Calculated properties

cubic ZnS (F-43m) with I on 1.56% of the S sites (4.0×10²⁰ cm⁻³), periodic array of neutral dopants, at the undoped r2SCAN lattice by DFT-r2SCAN (remark: the same calculation in HSE06 missed its lab check) → spin-orbit correction to the optical effective mass m*_opt in a rigid-band model of the pristine host at equal electron density 0.0 %
monoclinic zirconia, pair made of a La-on-Zr substitution and a Ti-on-Zr substitution, -2 charge state, S = 1/2, symmetry close to C1 by PBEsol on HSE06 geometries → total net spin on lanthanum atoms 0.00 electrons, total net spin on oxygen atoms 0.12 electrons, total net spin on titanium atoms 0.76 electrons, total net spin on zirconium atoms 0.12 electrons
vacant N site near the boundary between Si₃N₄ and GaN(11̄00), 6.3 Å from interface 2 on the GaN side, site with 4 Ga neighbors by DFT-HSE06 (remark: one site in one model; this method missed its lab check) → 0/-1 CTL referenced to the VBM of amorphous Si₃N₄ 2.15 eV, trap depth below the conduction band of amorphous Si₃N₄, 0/-1 transition 2.29 eV
reaction Mo(N(CH3)2)4* → Mo(CH3NCH2)(N(CH3)2)3* + H* on Mo(321) precovered with 10.8 H per nm², simulation cell of 1.67 nm² in the surface plane by r2SCAN+rVV10//rev-vdW-DF2 (remark: the same calculation in rev-vdW-DF2 missed its lab check on clean surfaces' barriers; the barrier may be too low, as DFT didn't follow the whole path) → E_TS − E_IS, with the adsorbed reactant as initial state 0.51 eV, E_TS relative to the gas-phase reactant -2.80 eV, change in transition-state energy from the clean surface, with both energies relative to the gas 1.46 eV
densified amorphous SiO2, reaction Si-O + NH3 → Si-NH2 + H-O of one molecule with one Si-O bond, at one 1.64 Å bond picked for a low transition state, with the attacked Si bonded to 4 O, and the leaving O to 2 Si at an angle of 122° to the bond, in the product by r2SCAN+rVV10 (remark: the glass is a bond-switching model) → q_Bader(attacked Si) 3.22 e, Bader charge on the leaving O atom -1.50 e, Bader charge q of the N from the incoming molecule -1.63 e, QTAIM charge of the transferred H atom 0.66 e
CH₃CH₂I* → CH₂CH₂I* + H* on Ru(0001) precovered with 2.9 PF₃/nm², simulation cell of 1.02 nm² in the surface plane by r2SCAN+rVV10//rev-vdW-DF2 (remark: not checked against measurements; an adsorbed state may be short-lived) → ΔE of reaction with adsorbates at infinite separation -0.23 eV
amorphous phase of AlN, reaction Al-N + CH3OH → Al-OCH3 + H-N of one molecule with one Al-N bond, at one 1.9 Å bond picked for a low transition state, with the attacked Al bonded to 4 N, and the leaving N to 5 Al at angles of 85°, 96°, 104° and 133° to the bond by PBE0-D3(BJ) on r2SCAN+rVV10 geometries (remark: barely checked against measurements; a learned potential made the glass; other bonds change too; probably about 0.2 eV too low, to judge by coupled cluster on molecules; the search is unsure in glasses with a metal; the attacked bond doesn't fully break) → transition-state energy relative to the gas-phase molecule and pristine glass 2.34 eV
cubic BN (F-43m) with Zn/(Zn+B) = 1.56% (1.3×10²¹ cm⁻³), periodic dopants in the neutral charge state, lattice vectors of the r2SCAN-relaxed undoped host, spin-orbit effects omitted by TASK on r2SCAN geometries (remark: not checked against measurements; its carriers are neither clearly free nor bound; the valence band edge is ill-defined) → doping-induced energy shift of the lowest VBM sublevel, minority spin -0.277 eV, spectral weight of the lowest-energy component of the split valence band maximum in the minority-spin channel 54 %, energy shift on doping of the second-lowest component of the split valence band maximum in the minority-spin channel 0.434 eV, VBM spectral weight in the second lowest of its split levels (minority spin) 43 %
zinc blende ZnSe (space group F4̄3m, #216), Ge-on-Zn substitution, in the q = 0 charge state by DFT-r2SCAN (remark: such values missed their lab check, which had only other elements) → Se 3d core-electron binding energy shift ΔCEBE referenced to defect-free bulk (initial-state model, mean of 4 atoms at a distance of 2.7 Å from the defect centre) -0.10 eV, Zn 2p core-electron binding energy shift ΔCEBE referenced to defect-free bulk (initial-state model, mean of 11 atoms at a distance of 4.1 Å from the defect centre) 0.01 eV, Se 3d core-electron binding energy shift ΔCEBE referenced to defect-free bulk (initial-state model, mean of 4 atoms at a distance of 4.7 Å from the defect centre) 0.02 eV
gaseous Sb(N(CH3)2)2Cl by ωB97X-D3(BJ) → μ 2.34 D
addition channel of the gas-phase CrO₂Cl₂ + CH₃OH reaction leading to Cr(OHCH₂O)(OH)Cl₂ by r2SCAN-D4//ωB97X-D3(BJ) (remark: not checked against measurements) → Δ_rH(298 K) -147.8 kJ mol⁻¹
Rh(CH₂CHCH₂)(CH₂CHCH) adsorbed on the Rh(100) surface by rev-vdW-DF2 (remark: this method missed its lab check) → formation energy E_f with respect to solid rhodium and gaseous CH₄ and H₂ 4.31 eV
clean NiSi(010) (Pnma setting, b the shortest axis), C atom (bonded to 3 H and C; one of 4 alike) of intact adsorbed Hf(NEtMe)4, surface coverage 0.44 nm⁻² by RPBE ΔSCF on r2SCAN+rVV10 geometries (remark: not checked against measurements; the thin slab distorts; the surface is metastable, as it has a lower form; a charge-transfer final state, so the main line may lie higher) → core-level C 1s binding-energy shift (relative to C bonded to 3 H and C in gaseous Hf(NEtMe)4, after adding the adsorbate-free surface's work function) 0.45 eV
cleavage of the Mo–O bond by aqueous OH⁻ in the MoO₂(OH)-OMoO₂OH cluster model of MoO₃, without additional explicit water molecules, etchant 1 mol L⁻¹, hydrolysis route by ωB97M-V/SMD//B3LYP-D4 (remark: this method missed its lab check; the change with temperature is unreliable; the metal has fewer neighbors than in many solids, so may react far more easily than its film; the metal may hold too few waters; with so few waters the barrier may be far off; ωB97M-V's barriers on metals are below measured ones; forms with a further bridge, which can be much lower, were left out) → Gibbs free energy barrier at 80 °C (largest rise from the reactants or any preceding minimum) 19.7 kJ mol⁻¹, log10 of the reaction rate per bond in 1/s from the Eyring equation at 80 °C with 1 M etchant 10.0
180° ferroelectric domain wall lying in the (112̄0) plane of wurtzite AgI, armchair-type inversion domain boundary, (0001) biaxial strain -3% by LDA on r2SCAN+rVV10 geometries (remark: not checked against measurements; the cell's two walls may interact; the functionals may have ended in unlike forms of the wall; a lower form on the path isn't counted) → E_DW 5.4 mJ/m²
C_O with added H near the a-HfO₂/a-InGaZnO₄ interface, in the amorphous InGaZnO₄, 6.7 Å away from interface 1 by DFT-r2SCAN (remark: one site in one model; one charge is only metastable; the glass itself may hold the carrier; the passivant doesn't stay bonded at the defect; includes a wider rearrangement of the stack; the same calculation in HSE06 missed its lab check) → +2/+1 CTL referenced to the VBM of amorphous InGaZnO₄ 1.73 eV